| compound | symmetry | system | observed | theory | remark | result |
|---|---|---|---|---|---|---|
| Ag2SiAs2 | I-42d | (110) surface, 14.4 Å film | - | sX-LDA | - | electron affinity (EA) 4.13 eV |
| GeIr<sub>4</sub>La<sub>2</sub>Si<sub>3</sub> | No. 115 | neutral V<sub>La</sub> defect, 30-atom host supercell | - | r2SCAN | - | density of states N(E) averaged over approximately E<sub>F</sub> ± 0.4 eV 0.486 states/eV per atom |
| LaS<sub>4</sub>Tl<sub>5</sub> | No. 2 | neutral O<sub>i</sub> defect, 30-atom simulation cell, with respect to the elemental phases | - | PBEsol | - | defect formation energy -0.45 eV |
| AgCu<sub>4</sub>Zn<sub>8</sub> | No. 12 | neutral V<sub>Zn</sub> defect (site 3 of 4), 26-atom host supercell | - | HSE06 | - | density of states N(E) averaged over approximately E<sub>F</sub> ± 0.4 eV 0.228 states/eV per atom |
| Al<sub>3</sub>CoIrRh | No. 99 | Pt<sub>Ir</sub> defect, 1 of 4 replaced | - | PET-OMat-S (machine-learned potential) | - | substitution energy 0.25 eV |
| Ga<sub>3</sub>Mn<sub>2</sub>Ti | No. 65 | (100) facet, 7.6 Å thick | - | PBEsol | doubtful | average nearest-neighbour interatomic distance 2.622 angstrom; z<sub>max</sub> − z<sub>min</sub> of the slab's atomic positions 5.959 angstrom; min. internuclear distance 2.584 angstrom |
| AsCaZn | No. 12 | (110) facet, 11.6 Å thick | - | HISS | doubtful: it includes the strain energy of another functional's geometry | surface energy per unit area 1.03 J m-2 |
| Cs<sub>3</sub>H<sub>5</sub>Mn | No. 140 | neutral H<sub>i</sub> defect, 36-atom host supercell | - | PBEsol | - | calculated widest band gap in the vicinity of the Fermi level 1.203 eV; calculated energy gap between occupied and unoccupied states 1.203 eV |
| Fe<sub>2</sub>Pt<sub>9</sub>Sc | No. 123 | - | - | BLYP | not the ground state | density of states N(E) averaged over approximately E<sub>F</sub> ± 0.4 eV 0.960 states/eV per atom; spin polarization near the Fermi level -25.26 %; largest atomic spin magnetic moment 3.323 μ_B |
| CaSn2 | R-3m | - | - | r2SCAN | - | lattice parameter along the a axis 4.486 angstrom; unit-cell parameter c 31.84 angstrom |
| YB4 | P4/mbm | (101) surface, 3.5 Å film | YB4 (phase not stated): work function = 3.2 eV (1530 to 1890 K, Richardson value, powder cathode on Ta after conditioning, thermionic emission) | TM | - | workfunction 4.03 eV |
| Pt4Zn3Ga | I4/mmm | (100) surface, 10.0 Å film | - | HISS | - | density of states N(E) averaged over approximately E<sub>F</sub> ± 0.2 eV 0.284 states/eV per atom |